Simulation summary

PET-OMAD-S (machine-learned potential) gives Ir4V3Nb (space group I4/mmm) (remark: doubtful: the cell and its end members may not have kept one structure) an enthalpy of mixing ΔH_mix from the P4/mmm end members NbIr and VIr of 27.60 meV per atom.